Computed values

a V_N–2H complex near the interface of Si3N4 on the polar Al0.25Ga0.75N faces (1.2 Å on the a-Si3N4 side of interface 1, Al0.25Ga0.75N(0001) metal face) was studied in HISS (remark: one site in one model; the defect moves or rebonds away from this site; not checked against measurements), where its total detachment energy of 2 H to free atoms at unchanged charge state +3 equals 6.50 eV and its binding energy of 2 H atoms with respect to free atoms, positive for bound, Fermi level at the Al0.25Ga0.75N valence-band edge equals 6.50 eV.
an O vacancy with added 2 H near the interface of amorphous La2O3 on amorphous SiO2 (1.8 Å into the amorphous La2O3 from interface 1) was studied in r2SCAN (remark: one site in one model; a lower electronic state wasn't relaxed; not checked against measurements), where its total detachment energy of 2 H to free atoms at unchanged charge state 0 equals 7.12 eV and its −ΔE for the capture of 2 free H atoms, EF at the CBM of a-La2O3 equals 7.34 eV.
Within r2SCAN, an O vacancy with 2 H added, near the interface between amorphous SiO2 and the amorphous InGaZnO4 beneath it (model 2) (a-SiO2 side of interface 2, d = 5.7 Å) (remark: one site in one model; includes a wider rearrangement of the stack; not checked against measurements) is found to have a total detachment energy of 2 H to free atoms at unchanged charge state +2 of 2.90 eV and a −ΔE for the capture of 2 free H atoms, EF at the CBM of a-InGaZnO4 of 4.73 eV.
Within HSE06, a near-interface V_O(H)_2 defect in the SiO2/4H-SiC(11-20) stack (a-SiO2 side of interface 1, d = 0.6 Å) (remark: one site in one model; the passivant doesn't stay bonded at the defect; the defect moves or rebonds away from this site; not checked against measurements) is found to have a total detachment energy of 2 H to free atoms at unchanged charge state +1 of 6.87 eV and a binding energy (positive if bound) relative to 2 free H atoms (Fermi level at the VBM of 4H-SiC) of 6.87 eV.
an N vacancy with added 2 H near the interface of Al2O3 on GaN(0001) (0.9 Å into the GaN from interface 2, the N face, (000-1), of GaN against Al2O3) was studied in HSE06 (remark: one site in one model; includes a wider rearrangement of the stack; the defect moves or rebonds away from this site; an unsure charge correction; not checked against measurements), where its total detachment energy of 2 H to free atoms at unchanged charge state +3 equals 5.54 eV.
Within HISS, a V_O–2H complex near the interface of SiO2 on the polar GaN faces (2.5 Å into amorphous SiO2 from interface 1 (Ga face, (0001), of GaN)) (remark: one site in one model; the defect moves or rebonds away from this site; not checked against measurements) is found to have a total detachment energy of 2 H to free atoms at unchanged charge state +2 of 5.75 eV and an energy released on binding 2 free H atoms, EF at mid-gap of GaN of 5.75 eV.